Simulation summary

crystal  case  method  remark  shortest adsorbate-surface Ru-Ru bond length [Å]  maximum Ru-C bond length within the adsorbate [Å]  longest C–C bond in the adsorbed species [Å]
adsorbed Ru(CH2CHCHCH2) on Ru(10-15) with preadsorbed O at 8.9 atoms/nm²  slab area 1.35 × 10⁻¹⁴ cm² per cell  rev-vdW-DF2  the layer rearranges into a higher form than its reference, and a lower one may exist; the search may have missed a lower arrangement of the layer  2.56  2.25  1.43